Computed values

At the GGA-PBEsol level, a neutral F vacancy in cubic potassium hexafluorosilicate (supercell size: 36 atoms) shows a total spin magnetic moment of the cell of 1 Bohr magnetons and a maximum spin magnetic moment on a single atom of 0.090 Bohr magnetons.